HSE06 on r2SCAN geometries run on melt-quenched amorphous InGaZnO4 (quench rate 270 K/ps), O atom (bonded to 2 In and 1 Ga at 1.84 to 2.16 Å), defect-free quenched configuration #7 (remark: such values missed their lab check; a learned potential made the glass) finished: C_Q(¹⁷O) = 5.85 MHz
a collision-limit estimate on PBE0-D3(BJ) run on gas-phase reaction AlEtCl2 → AlEtCl + Cl (remark: not checked against measurements) finished: upper bound on log10(k∞/s⁻¹) at 200 °C = -35.9, upper bound on log10(k∞/s⁻¹) at 300 °C = -26.6, upper bound on log10(k∞/s⁻¹) at 400 °C = -20.1